DFT results

formula	space group	system	theory	remark	result
AlAs (F-43m) at a substitutional C doping level of 3.4×10²⁰ cm⁻³ (As-site dopant fraction x = 1.56%)	-	neutral dopants in a periodic supercell, undoped r2SCAN lattice parameters	DFT-r2SCAN	the same calculation in HSE06 missed its lab check	change from spin-orbit coupling in the optical effective mass (undoped host with as many holes in rigid bands) 24 %
α-Al₂O₃	-	lithium-for-aluminum substitution (LiAl), total spin moment of 1 μB in the +1 charge state and 0 μB in the 0 charge state	DFT-HSE06	-	mass-weighted displacement ΔQ between the charge states (+1/0) 1.61 amu^½ Å; largest displacement of an atom between the charge states (+1/0) 0.16 Å
amorphous phase of In-Ga-Zn-O with 2:1:2 cation stoichiometry	-	O atom (bonded to 1 In, 1 Ga and 1 Zn; to 2 In, 1 Ga and 1 Zn without the defect; 2.29 Å from the defect) at an O vacancy (charge +2; the missing O was bonded to 2 In, 1 Ga and 1 Zn; nearest metals Zn at 2.0 Å, Ga at 2.5 Å, In at 2.6 Å, In at 2.7 Å and Ga at 2.8 Å)	LAK on r2SCAN geometries	such values missed their lab check; a learned potential made the glass	quadrupole coupling C_Q of ¹⁷O 3.90 MHz
(101)-oriented alpha-cristobalite SiO₂ with 4.9 Q3 Si-OH surface sites per nm²	-	loss peak (mostly the O-H stretch of hydrogen-bonded OH bonded to Si; the 2nd highest in wavenumber of 3 such) in the infrared difference spectrum (after less before, reacting groups only, field normal to the surface, 20 cm-1 line width) of the step Si-O-H* + HfCl4 → Si-O-HfCl3* + HCl (earlier: SiCl4 binds at O-H and loses Cl as HCl, then H2O replaces the grafted group's Cl with OH, releasing HCl (three times)), simulation cell of 1.6 nm²	r2SCAN+rVV10	such values missed their lab check in r2SCAN+rVV10; the product may have lower forms	harmonic wavenumber 3493 cm-1
HfZrO4	Pc	Mg on Hf's site next to Ti on Hf's site, an ordered alloy, in its lowest form at each charge	DFT-HSE06	not checked against measurements	relaxation volume (charge 0) -1.8 Å³; slope of the formation energy with tensile biaxial strain in the (001) plane (charge 0) 29 meV/%; slope of the formation energy with tensile strain under uniaxial stress along [100] (charge 0) 8 meV/%
interstitial H defect in the near-interface region of a SiO₂/4H-SiC(11-20) stack	-	depth 1.5 Å in 4H-SiC (interface 1), coordination 1C+1Si for q = +1, 2Si for q = -1	TASK	one site in one model; shallow levels aren't counted	stable charge with the Fermi level at the VBM of 4H-SiC 1 e; stable charge with the Fermi level at the CBM of 4H-SiC -1 e
4H-SiC	-	scandium-for-silicon substitution neighboring a carbon-on-silicon antisite defect (ScSi–CSi), 4H polytype, charge 0, spin 1/2, on the hexagonal site of Si and the quasi-cubic site of Si, about Cs symmetry, nucleus: Sc with 4 C at 2.10 to 2.23 Å, part of the defect, 3.0 Å from the atom with the most spin	r2SCAN on HSE06 geometries	not checked against measurements; the sign means little, as η is near 1	quadrupole coupling eQVzz/h of ⁴⁵Sc 10.3 MHz
a-In-Ga-O (cation ratio In:Ga = 1:5)	-	O atom (bonded to 3 Ga; 3.08 Å from the defect) at interstitial H (charge -1; as a hydroxyl; nearest metals Ga at 2.2 Å, Ga at 2.4 Å, In at 2.7 Å, In at 3.0 Å and Ga at 3.2 Å)	LAK on r2SCAN geometries	such values missed their lab check; a learned potential made the glass; metals trap two of the electrons, and in HSE06 such forms are almost never as stable as charge +1; includes a lasting rearrangement of the glass	quadrupole coupling C_Q of ¹⁷O 5.90 MHz
bare monoclinic ZrO2(-111)	-	surface Zr atom (bonded to 6 O, and to F of the adsorbate; 0.8 Å below the adsorbate-free surface's top heavy atom; one of 2 alike) beside intact adsorbed ClF3, coverage 0.75 per nm²	r2SCAN on r2SCAN+rVV10 geometries	at best metastable, as a reacted form is lower	Bader charge of Zr (ground state) 2.65 e; Bader charge of Zr (with the core hole, counting its charge) 2.71 e; range of the initial-state Zr 3d5/2 shifts over the like atoms (highest less lowest) 0.33 eV
gas-phase dissociative electron attachment e⁻ + CoCp(chd) → CoCp⁻ + chd	-	chd: 1,3-cyclohexadiene	PBE0-D3(BJ)//ωB97X-D3(BJ)	not checked against measurements; a structure keeps a stray imaginary mode	thermochemical threshold energy at 0 K 1.58 eV
hafnon (HfSiO₄)	-	yttrium-for-hafnium substitution neighboring a phosphorus-for-silicon substitution (YHf–PSi), charge -1, spin 1/2, about C1 symmetry, nucleus: Si with 4 O at 1.62 to 1.63 Å, 5.47 Å from the atom with the most spin	PBEsol on HSE06 geometries	this charge is never the stable one	net spin on the atom (in its Voronoi cell) 0.001 electrons
bixbyite Sc₂O₃	-	interstitial gold (Auᵢ)	r2SCAN with HSE06 band edges	a lower state may be missing; spin-orbit coupling matters here, and is left out; less sure for a partly filled d or f shell; the host's gap may be too narrow	transition level above valence band (+2/+1) 1.62 eV; transition level below conduction band (+2/+1) 4.07 eV; transition level above valence band (+1/-1) 3.76 eV; transition level below conduction band (+1/-1) 1.93 eV